Simulation summary

According to DFT (r2SCAN), MgTaCo2 (P4/mmm) (+0.8% biaxial strain in the (001) plane) has a density of states within about 0.2 eV of the Fermi energy of 0.484 states/eV per atom, a Fermi-surface average of v_F of 3.861 10⁵ m/s, an electron spin polarization in an energy window around E_F of 33.70 %, a largest on-site spin moment of 1.029 μ_B, an E(ε) − E(0) of 1.822 meV per atom and an average in-plane stress (tensile positive) of 2.518 GPa.
At the DFT (r2SCAN) level, ordered Ge₀.₇Si₀.₃ (No. 44) shows an enthalpy of formation of 0.01 eV/atom.
According to PET-OMat-S (machine-learned potential), AlIn3SbAs3 (Pm) has an enthalpy of formation of -0.22 eV/atom.
At the PET-MAD-S 1.6 (machine-learned potential) level, PdLa₂Mg₂ (No. 139) (biaxial ε_∥ = +1.5%, (001) plane) shows an E(ε) − E(0) of 1.604 meV per atom and an average in-plane stress (tensile positive) of 0.652 GPa.